r²SCAN+D3(BJ) gives LuHI [R-3m] a lowest ω$_{opt}$(Γ) (< 0 if imaginary) of 50.45 cm⁻¹.
DFT-HSE06 gives dihafnium sulfide (Hf$_2$S) [P6$_3$/mmc] (under biaxial strain of +0.75% in the (0001) plane) a lowest ω$_{opt}$(Γ) (< 0 if imaginary) of 81.49 cm⁻¹.